Q: What does optB88-vdW//rev-vdW-DF2 give for CH$_2$N(ads) on Mo(110) (remark: the same calculation in rev-vdW-DF2 missed its lab check)?
A: The formation energy (gas-phase references: CH$_4$, NH$_3$, H$_2$) is -0.18 eV.